{"formula": "clean β-Si₃N₄(101̄0) slab", "case": "Br atom (bonded to H, and to Si of the surface) of intact adsorbed HBr, coverage 0.76 × 10¹⁴ cm⁻²", "xc": "HSE06 ΔSCF on r2SCAN+rVV10 geometries", "remark": "its lab check passed, but had no case like this; at best metastable, as a reacted form is lower; less sure, as electrons probably drifted into a level that the hole pulls down", "EB(Br 3d5/2) (adsorbate-free surface E_vac = 0, calibrated to one experimental line) [eV]": 78.07}
{"formula": "bare Mo(110)", "case": "Br atom (in Br4Ti; bonded to Ti, and to 3 Mo of the surface; one of 2 alike) of reacted TiBr4 (split into Br2Ti (on Mo) and 2 × Br (on Mo)), coverage 0.89 per nm²", "xc": "PBEsol ΔSCF on r2SCAN+rVV10 geometries", "remark": "its lab check passed, but had no case like this; other products may be lower", "EB(Br 3d5/2) (EF = 0, calibrated to one experimental line) [eV]": 69.90}